Computed values

| crystal | space group | system | functional | remark | DOS near EF (about ±0.4 eV) [states/eV per atom] |
|---|---|---|---|---|---|
| PbGe | F-43m | - | DFT (LDA) | - | 0.107 |
| cubic TaC | - | B atom occupying a C lattice site, on 1 of 16 sublattice sites | DFT-r2SCAN | - | 0.309 |
| ω-WB2 | - | Ta atom occupying a W lattice site, Ta doping level: 25% | DFT-PBE | doubtful: the average over energy may be far from the value at the Fermi level itself, and can even change the other way | 0.271 |
| TaNiB2 | Pnma | - | DFT-PBEsol | - | 0.327 |
| GeSb2Te4 | R-3m | neutral Ge vacancy, 28-atom cell | DFT-PBE | - | 0.458 |
| Ga5N2P2As | R3m | - | TPSS | - | 0.068 |
| NbW3S7Se | P3m1 | As atom occupying a S lattice site (site 1 of 7), on 1 of 21 sublattice sites | rev-vdW-DF2 | doubtful: the average over energy may be far from the value at the Fermi level itself, and can even change the other way | 0.229 |
| NbS2 | - | neutral antisite Nb on the S sublattice in a sheet, simulation box of 36 atoms | GFN1-xTB (tight binding) | - | 0.985 |